Computed values

C$_{28}$H$_{40}$Cl$_{4}$N$_{2}$Nb in P1; r2SCAN+rVV10; magnetic moment 0.01 μB per atom
RaMnO$_{2}$Br in Cmcm; r2SCAN+U; magnetic moment 0.00 μB per atom